DFT results

1. single platinum atom on the (100) face of silver: transition-state theory on r2SCAN+rVV10 (remark: this method missed its lab check on barriers; the prefactor is assumed, and may be tenfold off) single-path rate of place exchange between adatom and surface atom at 25 °C 48000 s⁻¹, single-path rate of place exchange between adatom and surface atom at 100 °C 1.7e+06 s⁻¹, single-path rate of place exchange between adatom and surface atom at 250 °C 9.9e+07 s⁻¹, single-path rate of place exchange between adatom and surface atom at 400 °C 9.5e+08 s⁻¹